{"compound": "lanthanum yttrium aluminum oxide (LaYAl2O6)", "space_group": "R32, rhombohedral", "method": "DFT-r2SCAN", "ρ_calc [g/cm^3]": 5.959, "mean nearest-neighbor separation [Å]": 1.988, "unit-cell parameter a [Å]": 5.317, "cell length c [Å]": 12.90, "⟨d⟩ from the Y site to its 3 NNs [Å]": 2.295}
{"compound": "InGaAlSb3", "space_group": "P3m1", "method": "PET-MAD-S 1.6 (machine-learned potential)", "atomic volume [A^3/atom]": 31.1}